{"compound": "CdSnTe2", "space_group": "R-3m", "system": "(11-20) surface, 8.9 Å film", "method": "PBE", "valence band maximum below the vacuum level [eV]": 4.6}
{"compound": "Al₂O₃", "system": "film, in (100) orientation,, thickness ≈ 12 Å, In substituted for the outermost Al", "method": "RPBE", "valence band maximum below the vacuum level [eV]": 6.3}
{"compound": "α-quartz SiO2", "space_group": "P3121", "system": "(0001) surface, 12.7 Å film", "lab value": "SiO2 (amorphous): ionisation energy = 9.4 eV", "method": "HSE06", "valence band maximum below the vacuum level [eV]": 9.6}
{"compound": "trigonal ZrSSe", "space_group": "P3m1", "system": "two-dimensional structure, 2 layers thick", "method": "LDA", "remark": "doubtful", "valence band maximum below the vacuum level [eV]": 5.9}
{"compound": "Ga2SeTe", "system": "sheet", "method": "r²SCAN", "remark": "doubtful", "valence band maximum below the vacuum level [eV]": 5.8}
{"compound": "CdHgS2", "system": "(11-20) film, about 8 Å thick, with Te for the outermost S", "method": "rSCAN", "valence band maximum below the vacuum level [eV]": 5.7}
{"compound": "tetragonal ordered Ba₀.₅Sr₀.₅F₂(100)", "space_group": "P4/nmm", "system": "6.3 Å thick film", "method": "PBE", "valence band maximum below the vacuum level [eV]": 6.1}
{"compound": "trigonal In₂CS(112̄0)", "space_group": "P3m1", "system": "7.6 Å thick film", "method": "PBE", "valence band maximum below the vacuum level [eV]": 4.9}
{"compound": "3C-SiC(110)", "system": "7.7 Å slab, dangling bonds saturated with H", "method": "PBE0@PBE", "valence band maximum below the vacuum level [eV]": 6.1}
{"compound": "monoclinic ordered Hf₀.₅Zr₀.₅S₃", "space_group": "Pm", "system": "two-dimensional structure, thickness 1 layer", "method": "PW91", "remark": "doubtful", "valence band maximum below the vacuum level [eV]": 6.0}
{"compound": "orthorhombic PbF₂(001)", "space_group": "P2₁2₁2₁", "system": "12.1 Å thick film", "method": "PBEsol", "valence band maximum below the vacuum level [eV]": 6.4}
{"compound": "monoclinic Pb₆SSe₂Te₃(010)", "space_group": "C2/m", "system": "19.9 Å thick film", "method": "PBEsol", "valence band maximum below the vacuum level [eV]": 4.6}
{"compound": "orthorhombic LiC(010)", "space_group": "Immm", "system": "21.7 Å thick film", "method": "PBE+D3(BJ)", "valence band maximum below the vacuum level [eV]": 6.2}
{"compound": "trigonal Cd₂ZnTe₃(112̄0)", "space_group": "P3m1", "system": "9.2 Å thick film", "method": "PW91", "valence band maximum below the vacuum level [eV]": 5.4}
{"compound": "orthorhombic SrTaNO₂(010)", "space_group": "Pmc2₁", "system": "17.2 Å thick film", "method": "r²SCAN", "valence band maximum below the vacuum level [eV]": 5.7}
{"compound": "orthorhombic Ge₃Si₂C(100)", "space_group": "Imm2", "system": "3.6 Å thick film", "method": "PW91", "valence band maximum below the vacuum level [eV]": 4.9}
{"compound": "hexagonal diamond (C)", "system": "(101̄1)-oriented surface, 8.7 Å slab, dangling bonds saturated with H", "method": "PBE0@PBE", "valence band maximum below the vacuum level [eV]": 4.2}
{"compound": "monoclinic Zn₃S₂Se(010)", "space_group": "Cc", "system": "17.2 Å thick film", "method": "LDA", "valence band maximum below the vacuum level [eV]": 6.0}
{"compound": "trigonal Rb₂SnF₆(112̄0)", "space_group": "P3̄m1", "system": "9.3 Å thick film", "method": "HSE06", "valence band maximum below the vacuum level [eV]": 9.9}
{"compound": "BeSiP2", "system": "(11-20) film, about 11 Å thick (on the ordered crystal's own axes)", "method": "LAK", "valence band maximum below the vacuum level [eV]": 5.6}
{"compound": "hexagonal SrIn₂As₂(112̄0)", "space_group": "P6₃/mmc", "system": "4.3 Å thick film", "method": "PBE", "valence band maximum below the vacuum level [eV]": 3.7}
{"compound": "Al3GaTe2SeS", "system": "sheet", "method": "PBEsol", "remark": "doubtful", "valence band maximum below the vacuum level [eV]": 5.0}
{"compound": "corundum-type In2O3", "space_group": "R-3c", "system": "(0001) surface, 7.4 Å film", "lab value": "In2O3 (Ia-3): ionisation energy = 8.15 eV", "method": "HSE06@PBE", "valence band maximum below the vacuum level [eV]": 7.6}
{"compound": "orthorhombic TiS₂(100)", "space_group": "Pca2₁", "system": "12.2 Å thick film", "method": "PBE", "valence band maximum below the vacuum level [eV]": 4.7}
{"compound": "In2SeS", "space_group": "Pm", "system": "sheet, 1 layer", "method": "HSE06@PBE", "valence band maximum below the vacuum level [eV]": 6.6}
{"compound": "Sc3GaN4", "space_group": "I4/mmm", "system": "(100) surface, 11.2 Å film", "method": "PBE", "valence band maximum below the vacuum level [eV]": 3.9}
{"compound": "ordered AlSe₀.₅S₀.₅", "system": "As substituting for S (As_S) in a sheet, 1-in-8 replacement", "method": "PBEsol", "valence band maximum below the vacuum level [eV]": 5.5}
{"compound": "MgSe", "system": "film, in (112̄0) orientation,, thickness ≈ 8 Å, S substituted for the outermost Se", "method": "PW91", "valence band maximum below the vacuum level [eV]": 6.5}
{"compound": "Al₂In₄Te₃Se₃", "system": "two-dimensional structure", "method": "PBEsol", "remark": "doubtful", "valence band maximum below the vacuum level [eV]": 5.6}
{"compound": "BiSc₃Se₂Te₂S₂", "system": "two-dimensional structure", "method": "PBEsol0", "remark": "doubtful", "valence band maximum below the vacuum level [eV]": 6.7}
{"compound": "monoclinic CsGaSe₃(010)", "space_group": "P2₁/c", "system": "12.8 Å thick film", "method": "vdW-DF-cx", "valence band maximum below the vacuum level [eV]": 4.1}
{"compound": "CdI2-type HfS₂", "system": "two-dimensional structure, thickness 1 layer", "method": "LDA", "valence band maximum below the vacuum level [eV]": 6.5}